Computed values

| formula | symmetry | case | functional | remark | result |
|---|---|---|---|---|---|
| Sb₂Te₃ | - | Sb recoil, tetradymite structure, primary knock-on atom coordinated by 6 Te, 140-atom simulation cell at 0 K with the r2SCAN+rVV10 lattice, Miller-Bravais recoil direction [-0.84 1 -0.16 -0.28], 14° from the nearest bond direction, straight-line path passing 0.8 Å from the Te atom 3.1 Å ahead, single 10.9 eV recoil event | r²SCAN molecular dynamics | - | potential energy relative to the perfect crystal at 7.9 fs 0.21 eV; potential energy relative to the perfect crystal at 10.64 fs 0.40 eV; potential energy relative to the perfect crystal at 16.19 fs 1.08 eV; potential energy relative to the perfect crystal at 25.08 fs 3.36 eV; potential energy relative to the perfect crystal at 36.42 fs 5.83 eV; potential energy relative to the perfect crystal at 53.99 fs 3.11 eV |
| AlAs | F-43m | Al recoil, E_PKA = 9.09 eV, single run, coordination 4 As, 144-atom box, 0 K, recoil angle ≈3° to [-1-1-1] and 68° to a PKA-to-neighbor bond vector, impact parameter b = 2.1 Å for As 4.2 Å ahead | HSE06 on r²SCAN geometries | not checked against measurements | highest potential energy of any trajectory frame, referenced to the ideal crystal 7.99 eV |
| BN | F-43m | N recoil, PKA coordinated by 4 B, 184-atom supercell, 0 K, recoil about 3° off [100] and 52° from the direction to a bonded neighbor, impact parameter 0.2 Å with the N atom 3.6 Å ahead, single trajectory, PKA energy 29.7 eV | HSE06 on r²SCAN geometries | not checked against measurements | highest potential energy of any trajectory frame, referenced to the ideal crystal 24.70 eV |
| WSe₂ | - | Se recoil, 2H polytype, coordination 3 to W, 150-atom box at 0 K, r2SCAN+rVV10-relaxed lattice, recoil direction about 3° from [0001], 47° away from a neighbour bond, impact parameter 0.2 Å relative to the Se atom 3.3 Å ahead, single 42.8 eV recoil trajectory | RPBE on r²SCAN geometries | not checked against measurements | highest potential energy of any trajectory frame, referenced to the ideal crystal 31.73 eV |
| AlSb | F-43m | Al recoil, E_PKA = 20.6 eV, one run, T = 0 K, 144 atoms, CN = 4 (Sb), initial velocity along [-1 0.15 0.55], 46° off the PKA→bonded neighbor vector, impact parameter b = 1.2 Å to Sb 5.0 Å ahead | HSE06 on r²SCAN geometries | not checked against measurements | highest potential energy of any trajectory frame, referenced to the ideal crystal 17.89 eV |
| GaSb | F-43m | Sb recoil, E_PKA = 11.9 eV, single run, coordination 4 Ga, 144-atom box, 0 K, recoil angle ≈3° to [111] and 68° to a PKA-to-neighbor bond vector, impact parameter b = 2.3 Å for Ga 4.5 Å ahead | PBEsol on r²SCAN geometries | not checked against measurements | highest potential energy of any trajectory frame, referenced to the ideal crystal 8.58 eV |
| AlF₃ | - | F recoil, α-AlF₃, 2 Al neighbours, 176-atom supercell at 0 K, PKA ≈3° off a bond axis pointing towards that neighbour, 3° from the closest bond direction, 124° from c, impact parameter 0.1 Å with the Al atom 1.8 Å ahead, single trajectory at E_PKA = 56.3 eV | r²SCAN molecular dynamics | the pseudopotentials are a few % off in the closest collision | potential energy relative to the perfect crystal at 342.76 fs 15.40 eV |
| InGaZnO₄ | - | O recoil, layered, Ga/Zn-ordered structure, axes b < a < c, bonded to 3 In and 1 Zn, 182-atom cell at 0 K, kicked along [-0.12 -1 0.98], 48° from pointing at a bonded neighbour, on a line that passes 0.6 Å from the Ga atom 4.5 Å ahead, one trajectory after a recoil of 15.7 eV | RPBE on r²SCAN geometries | not checked against measurements; may be off, as a trajectory didn't conserve energy well | highest potential energy of any trajectory frame, referenced to the ideal crystal 11.36 eV |
| InGaAs2 | - | recoiling Ga atom, CuAu-ordered zinc blende structure, bonded to 4 As, 144-atom cell at 0 K, kicked along [0.79 -1 -0.08], 30° from pointing at a bonded neighbour, on a line that passes 0.6 Å from the Ga atom 4.1 Å ahead, one trajectory after a recoil of 13.1 eV | r²SCAN molecular dynamics | - | potential energy relative to the perfect crystal at 653.31 fs 8.08 eV; potential energy relative to the perfect crystal at 975.81 fs 6.92 eV |